1. Si-doped t-ZrO2 (P42/nmc, 6.25% Si on cation sites), lattice-matched to the polar phase's (111) plane under -2% biaxial strain, own minimum-energy orientation, cation disorder from a single Zr30Si2O64 SQS: r2SCAN+rVV10 average Bader charge per Si atom 3.31 e, average Bader charge per Zr atom 2.69 e, average Bader charge per O atom -1.37 e
2. O-deficient Si-doped monoclinic HfO2 (P21/c), 6.25% of cations replaced by Si and 1.56% of O sites vacant without charge compensation, stress-free, Hf30Si2O63 SQS supercell, one configuration: r2SCAN+rVV10 average Bader charge per Si atom 2.62 e, average Bader charge per Hf atom 2.72 e, average Bader charge per O atom -1.38 e
3. non-polar orthorhombic (Pbcn) HfO2 with Si on 6.25% of the cation sites, with the dopants filling adjacent cation planes in turn, normal to the polar phase's c axis, unstrained Hf30Si2O64 supercell: r2SCAN+rVV10 average Bader charge per Si atom 3.31 e, average Bader charge per Hf atom 2.74 e, average Bader charge per O atom -1.39 e
4. Hf0.5Zr0.5O2:Si (Pca2₁, Si on 6.25% of cation sites), (111) film, -2% biaxial strain, one Hf15Zr15Si2O64 SQS: r2SCAN+rVV10 average Bader charge per Si atom 3.31 e, average Bader charge per Hf atom 2.72 e, average Bader charge per Zr atom 2.69 e, average Bader charge per O atom -1.37 e
5. Si-doped monoclinic HfO2 (P21/c, 12.5% of cation sites) with the dopants successively filling adjacent cation planes perpendicular to the a axis of the polar phase, unstrained Hf28Si4O64 supercell: r2SCAN+rVV10 average Bader charge per Si atom 3.30 e, average Bader charge per Hf atom 2.72 e, average Bader charge per O atom -1.40 e
6. monoclinic (P21/c) ZrO2 with Si on 12.5% of the cation sites, with the dopants filling adjacent cation planes in turn, normal to the polar phase's c axis, stress-free, Zr28Si4O64 cell: r2SCAN+rVV10 (remark: the monoclinic phase is strongly distorted) average Bader charge per Si atom 3.31 e, average Bader charge per Zr atom 2.68 e, average Bader charge per O atom -1.38 e
7. monoclinic (P21/c) Hf0.5Zr0.5O2 with Si on 6.25% of the cation sites and uncompensated vacancies on 1.56% of the O sites, stress-free, one quasi-random Hf15Zr15Si2O63 cell: r2SCAN+rVV10 average Bader charge per Si atom 2.64 e, average Bader charge per Hf atom 2.71 e, average Bader charge per Zr atom 2.68 e, average Bader charge per O atom -1.37 e
8. P21/c monoclinic phase of ZrO2 with Si dopants occupying 3.12% of cation sites, stress-free, Zr31SiO64 SQS supercell, one configuration: r2SCAN+rVV10 average Bader charge per Si atom 3.28 e, average Bader charge per Zr atom 2.68 e, average Bader charge per O atom -1.35 e